DFT results

formula	symmetry	theory	remark	K/μ	speed of sound (longitudinal) [km s⁻¹]	transverse speed of sound [km s⁻¹]	average sound speed v_avg [km s⁻¹]	Debye temperature (Θ_D) [K]	glass limit of κ_lat [W/(m K)]
Mn2PdN	R-3m	r²SCAN	metallic, and in good metals electrons carry most of the heat	1.97	5.49	3.02	3.37	435	1.2
InAsSe₃S	P1, #1	r²SCAN+rVV10	-	1.93	2.90	1.60	1.79	176	0.37
KLiThS3	Cmcm	r²SCAN+rVV10	-	1.73	3.81	2.17	2.42	245	0.53
ScAlCO	P6₃mc, #186	r²SCAN	-	1.45	9.97	5.98	6.62	870	2.4
Cs₂CaCdP₂	P-4m2, #115	r²SCAN+rVV10	-	1.68	3.42	1.97	2.19	208	0.42
Ca2Au6Ga	P-3m1	r²SCAN	metallic, and in good metals electrons carry most of the heat	8.19	3.00	0.97	1.11	121	0.37
Sc₄CoGa₁₂	Im-3m, #229	r²SCAN	metallic, and in good metals electrons carry most of the heat	1.67	5.20	3.00	3.33	390	0.96
Zr₄Ru₃Cu	Pmmm, #47	r²SCAN	metallic, and in good metals electrons carry most of the heat	2.71	5.42	2.70	3.02	348	0.90